Simulation summary

Compound  Symmetry  Case  Functional  Remark  Work function [eV]
In3GaN3As  P3m1  (11-20)-oriented surface, 8.9 Å slab  PBEsol  doubtful  4.3